Simulation summary

Calculations on KTl₂PuBr₆ in P2₁/c with r2SCAN+U yield a Pu 5f electron count per atom (filled states) of 5.2, an occupied Pu 5f band center relative to the valence band maximum of -0.56 eV, a Br 4p electron count per atom (filled states) of 5.4 and an occupied Br 4p band center relative to the valence band maximum of -1.93 eV.

With r²SCAN, we obtain for CrCm6Ge2S14 in P1 a magnitude of the Cr spin magnetic moment with spin-orbit coupling of 3.30 μ_B and a size of the spin moment μ_S per curium atom with spin-orbit interaction included of 6.52 μ_B.